Simulation summary

PBE gives a free-standing 2D crystal of GeTe an EA of 4.45 eV.

PBE predicts that a free-standing 2D crystal of LiCuBr2 (uniaxial strain of +1% in the sheet plane, transverse to the shortest primitive vector) (remark: doubtful: the reference from which the result counts may be unsound) has an EA of 3.16 eV.

PBE predicts that a sheet of WMoSeS2Te (-0.8% uniaxial strain along a shortest lattice vector) (remark: doubtful) has an EA of 4.37 eV.

PBEsol predicts that a free-standing 2D crystal of VReS4 (ε_biax = -1% in plane) has an EA of 4.31 eV.

PBE predicts that a free-standing 2D crystal of WSSe (ε_biax = +1.2% in plane) (remark: doubtful) has an EA of 4.15 eV.

PBE predicts that a free-standing 2D crystal of CdHgBr4 (uniaxial strain of +1.6% in the sheet plane, transverse to the shortest primitive vector) has an EA of 4.92 eV.

HSE06@PBE gives a free-standing 2D crystal of GeBiSbSe4 an EA of 4.63 eV.

HSE06 predicts that a free-standing 2D crystal of MgAl2H8 (ε_biax = +1% in plane) has an EA of 2.78 eV.

r2SCAN gives a free-standing 2D crystal of BN an EA of 0.80 eV.

LDA predicts that a free-standing 2D crystal of In2SeS (remark: doubtful) has an EA of 4.69 eV.

HSEsol predicts that a free-standing 2D crystal of NaSbSeTe (-2.4% uniaxial strain along the shortest lattice vector) has an EA of 4.40 eV.

AM05 predicts that a free-standing 2D crystal of GaSbBr6 (ε_biax = +6% in plane) has an EA of 4.41 eV.